crystal  symmetry  system  functional  result
rhombohedral Ga1 Ni2 Pt1 Sc4  R$\bar{3}$m  -  HSE06 hybrid DFT  C$_{33}$ 182.2 GPa; C$_{44}$ 44.15 GPa; Poisson's ratio ν$_{H}$ in the Hill approximation 0.316; longitudinal sound velocity v$_{l}$ (polycrystalline) 5.076 km/s; transverse sound velocity v$_{t}$ of the polycrystalline aggregate 2.633 km/s; Debye characteristic temperature from elastic data 340.6 K
tetragonal La1 O1 Sc1  P4/nmm  keeping the LaAlO lattice  r2SCAN meta-GGA  C$_{33}$ 134.3 GPa; C$_{44}$ 12.87 GPa; Poisson's ratio ν$_{H}$ in the Hill approximation 0.366; longitudinal sound velocity v$_{l}$ (polycrystalline) 4.776 km/s; transverse sound velocity v$_{t}$ of the polycrystalline aggregate 2.195 km/s; Debye characteristic temperature from elastic data 260.6 K
rhombohedral Al1 As7 B6  R3  -  GFN1-xTB (tight binding)  C$_{33}$ 300.6 GPa; C$_{44}$ 88.95 GPa; Poisson's ratio ν$_{H}$ in the Hill approximation 0.210; Vickers hardness (empirical model) 14.93 GPa; longitudinal sound velocity v$_{l}$ (polycrystalline) 7.204 km/s; transverse sound velocity v$_{t}$ of the polycrystalline aggregate 4.366 km/s
rhombohedral C4 N1 Ta5  R$\bar{3}$m  -  r2SCAN meta-GGA  C$_{33}$ 554.8 GPa; C$_{44}$ 227.8 GPa; Poisson's ratio ν$_{H}$ in the Hill approximation 0.243; longitudinal sound velocity v$_{l}$ (polycrystalline) 6.477 km/s; transverse sound velocity v$_{t}$ of the polycrystalline aggregate 3.773 km/s; Debye characteristic temperature from elastic data 559.8 K
Cd3BN3  P4/mmm  -  WC  C$_{33}$ 181.9 GPa; C$_{44}$ 23.61 GPa; Poisson's ratio ν$_{H}$ in the Hill approximation 0.368; longitudinal sound velocity v$_{l}$ (polycrystalline) 4.915 km/s; transverse sound velocity v$_{t}$ of the polycrystalline aggregate 2.243 km/s; Debye characteristic temperature from elastic data 317.5 K
tetragonal ordered Sn$_{0.2}$Si$_{0.8}$  I4$_{1}$/amd  -  HSE06 hybrid DFT  C$_{33}$ 141.1 GPa; C$_{44}$ 65.95 GPa; Poisson's ratio ν$_{H}$ in the Hill approximation 0.226; Vickers hardness (empirical model) 8.409 GPa; longitudinal sound velocity v$_{l}$ (polycrystalline) 6.817 km/s; transverse sound velocity v$_{t}$ of the polycrystalline aggregate 4.056 km/s
hexagonal Cu1 H3 K1  P6$_{3}$/mmc  -  r2SCAN meta-GGA  C$_{33}$ 166.3 GPa; C$_{44}$ 10.85 GPa; Poisson's ratio ν$_{H}$ in the Hill approximation 0.239; longitudinal sound velocity v$_{l}$ (polycrystalline) 4.533 km/s; transverse sound velocity v$_{t}$ of the polycrystalline aggregate 2.655 km/s; Debye characteristic temperature from elastic data 374.5 K
hexagonal Hf4 Ni3  P6/mmm  -  r2SCAN meta-GGA  C$_{33}$ 237.3 GPa; C$_{44}$ 44.90 GPa; Poisson's ratio ν$_{H}$ in the Hill approximation 0.308; longitudinal sound velocity v$_{l}$ (polycrystalline) 4.279 km/s; transverse sound velocity v$_{t}$ of the polycrystalline aggregate 2.253 km/s; Debye characteristic temperature from elastic data 296.2 K